Computed values

gas-phase oxidative addition Ru(CH3)Cp(CO) + SiH2Cl2 → Ru(SiH2Cl)(CH3)CpCl(CO) by transition-state theory with Eckart tunneling on ωB97M-V//ωB97X-D3(BJ) (remark: this method missed its lab check on rates; part of the path wasn't followed, so the barrier may be higher; overstated, as the saddle lies below the reactants; may be far slower at low pressure; the pair may be trapped as a complex) → log10(k$_{∞}$/cm³ molecule⁻¹ s⁻¹) at 100 °C -10.8, log10(k$_{∞}$/cm³ molecule⁻¹ s⁻¹) at 200 °C -11.9, log10(k$_{∞}$/cm³ molecule⁻¹ s⁻¹) at 300 °C -12.6, log10(k$_{∞}$/cm³ molecule⁻¹ s⁻¹) at 400 °C -13.1
the gas-phase abstraction WOCl4 + CH3 → WOCl3 + CH3Cl by transition-state theory with Eckart tunneling on PW6B95-D3(BJ)//ωB97X-D3(BJ) (remark: not checked against measurements; strong spin-orbit coupling is left out) → log10(k$_{∞}$/cm³ molecule⁻¹ s⁻¹) at 100 °C -12.1, log10(k$_{∞}$/cm³ molecule⁻¹ s⁻¹) at 200 °C -12.1, log10(k$_{∞}$/cm³ molecule⁻¹ s⁻¹) at 300 °C -12.1, log10(k$_{∞}$/cm³ molecule⁻¹ s⁻¹) at 400 °C -12.0
SiCl$_{4}$ + SiH$_{2}$ → SiH$_{2}$ClSiCl$_{3}$ (insertion, gas phase) by transition-state theory with Eckart tunneling on r²SCAN-D4//ωB97X-D3(BJ) (remark: the same calculation in ωB97M-V missed its lab check on rates; overstated, as the saddle lies below the reactants; may be far slower at low pressure) → log10(k$_{∞}$/cm³ molecule⁻¹ s⁻¹) at 100 °C -10.6, log10(k$_{∞}$/cm³ molecule⁻¹ s⁻¹) at 200 °C -11.1, log10(k$_{∞}$/cm³ molecule⁻¹ s⁻¹) at 300 °C -11.5, log10(k$_{∞}$/cm³ molecule⁻¹ s⁻¹) at 400 °C -11.7
ligand-exchange pathway from TiF$_{4}$ + BCl$_{3}$ to TiClF$_{3}$ + BCl$_{2}$F in the gas phase by transition-state theory with Eckart tunneling on CCSD(T)//ωB97X-D3(BJ) (remark: not checked against measurements; part of the path wasn't followed, so the barrier may be higher; its basis overbinds saddles with such heavy atoms, so the barrier is probably too low) → log10(k$_{∞}$/cm³ molecule⁻¹ s⁻¹) at 100 °C -15.9, log10(k$_{∞}$/cm³ molecule⁻¹ s⁻¹) at 200 °C -15.4, log10(k$_{∞}$/cm³ molecule⁻¹ s⁻¹) at 300 °C -15.0, log10(k$_{∞}$/cm³ molecule⁻¹ s⁻¹) at 400 °C -14.8
the gas-phase insertion SiH2I2 + SiCl2 → SiHCl2SiHI2 by transition-state theory with Eckart tunneling on r²SCAN-D4//ωB97X-D3(BJ) (remark: the same calculation in ωB97M-V missed its lab check on rates; may be far slower at low pressure) → log10(k$_{∞}$/cm³ molecule⁻¹ s⁻¹) at 100 °C -20.5, log10(k$_{∞}$/cm³ molecule⁻¹ s⁻¹) at 200 °C -19.4, log10(k$_{∞}$/cm³ molecule⁻¹ s⁻¹) at 300 °C -18.6, log10(k$_{∞}$/cm³ molecule⁻¹ s⁻¹) at 400 °C -18.1
gas-phase abstraction Ir(EtCp)(cod) + H → Ir(cyclo[C(CHCH3)CHCHCHCH])(cod) + H2, cod: 1,5-cyclooctadiene by transition-state theory with Eckart tunneling on ωB97M-V//ωB97X-D3(BJ) (remark: not checked against measurements) → log10(k$_{∞}$/cm³ molecule⁻¹ s⁻¹) at 100 °C -13.3, log10(k$_{∞}$/cm³ molecule⁻¹ s⁻¹) at 200 °C -12.8, log10(k$_{∞}$/cm³ molecule⁻¹ s⁻¹) at 300 °C -12.4, log10(k$_{∞}$/cm³ molecule⁻¹ s⁻¹) at 400 °C -12.1
the gas-phase protolysis ZnCl2 + HCOOH → Zn(HCOO)Cl + HCl by transition-state theory with Eckart tunneling on PBE0-D3(BJ)//ωB97X-D3(BJ) (remark: the same calculation in ωB97M-V missed its lab check on rates) → log10(k$_{∞}$/cm³ molecule⁻¹ s⁻¹) at 100 °C -14.9, log10(k$_{∞}$/cm³ molecule⁻¹ s⁻¹) at 200 °C -14.5, log10(k$_{∞}$/cm³ molecule⁻¹ s⁻¹) at 300 °C -14.2, log10(k$_{∞}$/cm³ molecule⁻¹ s⁻¹) at 400 °C -14.0
the gas-phase protolysis ZrCl4 + N2H4 → Zr(NH2NH)Cl3 + HCl by transition-state theory with Eckart tunneling on PBE0-D3(BJ)//ωB97X-D3(BJ) (remark: the same calculation in ωB97M-V missed its lab check on rates) → log10(k$_{∞}$/cm³ molecule⁻¹ s⁻¹) at 100 °C -16.2, log10(k$_{∞}$/cm³ molecule⁻¹ s⁻¹) at 200 °C -15.6, log10(k$_{∞}$/cm³ molecule⁻¹ s⁻¹) at 300 °C -15.1, log10(k$_{∞}$/cm³ molecule⁻¹ s⁻¹) at 400 °C -14.7
gas-phase reaction MoH2Cp2 + Si(OH)4 → MoH2(OSi(OH)3)Cp + CpH, second reactant: a molecular model of a silanol, in a model with no Si-H; surface modeled: silica by transition-state theory with Eckart tunneling on PBE0-D3(BJ)//ωB97X-D3(BJ) (remark: not checked against measurements; part of the path wasn't followed, so the barrier may be higher) → log10(k$_{∞}$/cm³ molecule⁻¹ s⁻¹) at 100 °C -35.9, log10(k$_{∞}$/cm³ molecule⁻¹ s⁻¹) at 200 °C -31.6, log10(k$_{∞}$/cm³ molecule⁻¹ s⁻¹) at 300 °C -28.8, log10(k$_{∞}$/cm³ molecule⁻¹ s⁻¹) at 400 °C -26.8
ligand redistribution SiH₃N(CH₃)₂(g) + AlCl₃(g) → SiH₂ClN(CH₃)₂(g) + AlHCl₂(g) by transition-state theory with Eckart tunneling on PW6B95-D3(BJ)//ωB97X-D3(BJ) (remark: not checked against measurements; the pair may be trapped as a complex) → log10(k$_{∞}$/cm³ molecule⁻¹ s⁻¹) at 100 °C -17.1, log10(k$_{∞}$/cm³ molecule⁻¹ s⁻¹) at 200 °C -16.8, log10(k$_{∞}$/cm³ molecule⁻¹ s⁻¹) at 300 °C -16.5, log10(k$_{∞}$/cm³ molecule⁻¹ s⁻¹) at 400 °C -16.3
the gas-phase abstraction SnCl4 + SiH3 → SnCl3 + SiH3Cl by transition-state theory with Eckart tunneling on r²SCAN-D4//ωB97X-D3(BJ) (remark: overstated, as the saddle lies below the reactants) → log10(k$_{∞}$/cm³ molecule⁻¹ s⁻¹) at 100 °C -12.9, log10(k$_{∞}$/cm³ molecule⁻¹ s⁻¹) at 200 °C -12.9, log10(k$_{∞}$/cm³ molecule⁻¹ s⁻¹) at 300 °C -12.9, log10(k$_{∞}$/cm³ molecule⁻¹ s⁻¹) at 400 °C -12.8
gas-phase oxidative addition Rh(C2H4)Cp + CH4 → RhH(C2H4)(CH3)Cp by transition-state theory with Eckart tunneling on CCSD(T)//ωB97X-D3(BJ) (remark: the same calculation in ωB97M-V missed its lab check on rates; may be far slower at low pressure; its basis overbinds saddles with such heavy atoms, so the barrier is probably too low) → log10(k$_{∞}$/cm³ molecule⁻¹ s⁻¹) at 100 °C -12.1, log10(k$_{∞}$/cm³ molecule⁻¹ s⁻¹) at 200 °C -12.3, log10(k$_{∞}$/cm³ molecule⁻¹ s⁻¹) at 300 °C -12.4, log10(k$_{∞}$/cm³ molecule⁻¹ s⁻¹) at 400 °C -12.4